{"formula": "Sn_Ti at the 90° head-to-tail (101) DW in tetragonal PbTiO₃", "case": "charge 0, defect at (0.5, 0.5, 0.5) of the non-polar parent's cell, one defect per 89 Å² of wall", "xc": "r2SCAN+rVV10", "min. Sn bond length (most stable DW site) [Å]": 2.01, "AIM charge of Sn (Bader partitioning) at its optimal site at the domain wall [e]": 2.60, "shortest bond length of Sn in the energetically favored domain [Å]": 1.99, "Bader partial charge of the tin atom in its preferred domain [e]": 2.58}